{"formula": "hexagonal Pr(0001)/trigonal La2O3(0001)", "xc": "r²SCAN+rVV10", "remark": "this method failed a lab check: work of separation", "work of separation [J/m²]": 1.17}
{"formula": "P63/mmc La(0001) on Pnnm FeP2(001)", "xc": "r²SCAN+rVV10", "remark": "this method failed a lab check: work of separation", "work of separation [J/m²]": 3.49}
{"formula": "1L-MoSSe/1L-ZrS2", "xc": "r²SCAN+rVV10 with HSE06 band edges", "remark": "this method failed a lab check: barrier for holes", "hole barrier from the lower sheet into the upper [eV]": -1.369}
{"formula": "rhombohedral NiS(11-20)/orthorhombic GeAsSe(001)", "xc": "r²SCAN+rVV10", "remark": "this method failed a lab check: work of separation", "work of separation [J/m²]": 0.26}
{"formula": "Ag on In2AsP(001)", "xc": "r²SCAN", "interface energy [J/m²]": 0.71}
{"formula": "PdSn4/Si(110) Schottky contact", "xc": "r²SCAN with HSE06 band edges", "remark": "this method failed its lab check", "electron barrier [eV]": 0.73, "hole barrier [eV]": 0.39}
{"formula": "Sr/Ge(111) Schottky contact", "xc": "r²SCAN", "interface energy [J/m²]": -2.24}
{"formula": "cubic CdSe(110)/tetragonal InGaAs2(100) [zincblende (110)] heterostructure", "xc": "r²SCAN+rVV10 with HSE06 band edges", "remark": "not checked against measurements", "valence offset (film less substrate) [eV]": -0.95, "conduction offset (film less substrate) [eV]": -0.12}
{"formula": "P63/mmc ScTe(10-10) on P6422 TaSi2(10-11)", "xc": "r²SCAN+rVV10", "work of separation [J/m²]": 1.02, "shortest distance across [Å]": 2.59, "contact potential [eV]": -1.42}
{"formula": "amorphous Si0.6Ge0.4O2/ML MoSe2 insulator-semiconductor interface", "xc": "r²SCAN", "remark": "a learned potential made the glass; this method failed its lab check", "insulator density [g/cm³]": 2.782, "insulator's optical permittivity": 2.260}
{"formula": "antimony impurity on the Si site at an abrupt Si(111)/SiO2 interface", "case": "2D concentration of 1.95×10¹⁴ atoms per cm²", "xc": "r²SCAN", "remark": "a nearly equal site gives another shift; energies inside the oxide are probably several eV too high; an idealized interface; this method failed its lab check", "energy relative to the main interface site (in place of Si, in the interior of Si) [eV]": 0.04, "energy relative to the main interface site (in place of Si, in the sixth atomic layer of Si) [eV]": 0.03, "energy relative to the main interface site (in place of Si, in the third atomic layer of Si) [eV]": 0.00, "energy relative to the main interface site (in place of Si, in the second atomic layer of Si) [eV]": 0.04, "energy relative to the main interface site (in place of Si, in the first atomic layer of Si) [eV]": 1.14, "energy relative to the main interface site (in place of O, in the interface) [eV]": 0.01}
{"formula": "cubic LaPd3(110)/cubic Y3Al5O12(110)", "xc": "r²SCAN+rVV10", "shortest distance across [Å]": 2.23}
{"formula": "amorphous Ge0.9Ta0.1O1.76N0.2 on GaN", "xc": "dielectric-dependent PBE0", "remark": "a learned potential made the glass", "calculated insulator gap [eV]": 5.756}
{"formula": "CdS/Hg0.6875Mg0.3125S on InP(001)", "xc": "HSE06 with spin–orbit coupling", "electron barrier from the first layer into the second [eV]": -0.469, "hole barrier from the first layer into the second [eV]": -0.324, "calculated first layer's gap [eV]": 2.092, "calculated second layer's gap [eV]": 1.300}
{"formula": "orthorhombic La3TaO7(001) contacted by rutile IrO2(100)", "xc": "r²SCAN+rVV10 with HSE06 band edges", "remark": "this method failed a lab check: a barrier's change between two metals on one substrate", "electron barrier [eV]": 3.32, "hole barrier [eV]": 1.61}
{"formula": "Hf3Pb in contact with amorphous Al2O3", "xc": "r²SCAN", "remark": "a learned potential made the glass; this method failed a lab check: effective work function on HfO₂", "effective work function [eV]": 3.840}
{"formula": "F-43m AlP(110) on R3m RbIO3(11-20)", "xc": "r²SCAN+rVV10", "work of separation [J/m²]": 1.01, "shortest distance across [Å]": 1.58, "interface dipole [eV]": 1.29}
{"formula": "P42/mcm AgTaF6(110) on P212121 Ag2SiO3(001)", "xc": "r²SCAN+rVV10 with HSE06 band edges", "valence offset (film less substrate) [eV]": -1.89, "conduction offset (film less substrate) [eV]": 1.29}
{"formula": "amorphous SiO0.8N0.8/GaN insulator-semiconductor interface", "xc": "dielectric-dependent PBE0", "remark": "a learned potential made the glass", "calculated insulator gap [eV]": 6.428}
{"formula": "tetragonal CuGaSe2(110)/tetragonal InGaSb2(100) [zincblende (110)]", "xc": "r²SCAN+rVV10", "work of separation [J/m²]": 0.46, "shortest distance across [Å]": 2.56, "interface dipole [eV]": 0.25}
{"formula": "Ni(111)/rutile-structured TiO2(101) interface", "xc": "r²SCAN+rVV10", "remark": "this method failed a lab check: a work of adhesion's change between two substrates", "work of separation [J/m²]": 1.41, "work of adhesion (at most twice the metal's surface energy) [J/m²]": 1.41, "contact angle [degrees]": 115, "experiment": "Ni on TiO2: work of adhesion 1.76 J/m² (liquid metal, sessile drop)"}
{"formula": "Au(111)/tetragonal zirconia-structured ZrO2(101) interface", "xc": "r²SCAN+rVV10", "remark": "this method failed a lab check: a work of adhesion's change between two substrates", "work of separation [J/m²]": 0.63, "work of adhesion (at most twice the metal's surface energy) [J/m²]": 0.63}
{"formula": "rhombohedral Ga2O3(10-11) contacted by hexagonal SrPd5(10-10)", "xc": "r²SCAN+rVV10 with HSE06 band edges", "remark": "this method failed a lab check: a barrier's change between two metals on one substrate", "electron barrier [eV]": 0.90, "hole barrier [eV]": 3.73}
{"formula": "Zn(0001) on La2SiO5(−101) (X1 oxyorthosilicate structure)", "xc": "r²SCAN+rVV10", "remark": "this method failed a lab check: a work of adhesion's change between two substrates", "work of separation [J/m²]": 0.65, "work of adhesion (at most twice the metal's surface energy) [J/m²]": 0.65, "contact angle [degrees]": 83}
{"formula": "Lu5Si3/Si(001) Schottky contact, with Se segregated at the interface", "xc": "r²SCAN with HSE06 band edges", "remark": "this method failed its lab check", "electron barrier [eV]": 0.21, "hole barrier [eV]": 0.91}
{"formula": "orthorhombic ScAlN2(010) [wurtzite (10-10)]/cubic GeTe(110) heterostructure", "xc": "r²SCAN+rVV10 with HSE06 band edges", "valence offset (film less substrate) [eV]": -2.26, "conduction offset (film less substrate) [eV]": 1.67}
{"formula": "antifluorite Mg2Si(111)/half-Heusler VFeSb(110) heterostructure", "xc": "r²SCAN+rVV10 with HSE06 band edges", "valence offset (film less substrate) [eV]": 0.18, "conduction offset (film less substrate) [eV]": -0.72}
{"formula": "AlMg in contact with amorphous ZrO2", "xc": "r²SCAN with HSE06 band edges", "remark": "a learned potential made the glass; doubtful", "hole barrier [eV]": 4.33}
{"formula": "I-42d CdGeAs2(101) on I-42d AgInSe2(101), fit 2", "xc": "r²SCAN+rVV10", "work of separation [J/m²]": 0.68, "shortest distance across [Å]": 2.58, "interface dipole [eV]": -0.10}
{"formula": "HgCdTe (56.25% Hg)/HgMgTe (12.5% Hg) heterojunction on CdTe(001)", "xc": "HSE06 with spin–orbit coupling", "electron barrier from the first layer into the second [eV]": 1.409, "hole barrier from the first layer into the second [eV]": 0.732, "calculated first layer's gap [eV]": 0.315, "calculated second layer's gap [eV]": 2.456}
{"formula": "P42/mnm MgF2(110) on Fm-3m VN(100)", "xc": "r²SCAN+rVV10", "remark": "this method missed its lab check", "static permittivity of the film along the normal": 5.39}
{"formula": "Mo(110) on YTaO4(010) (M′-fergusonite structure)", "xc": "r²SCAN+rVV10", "spacing [Å]": 1.93}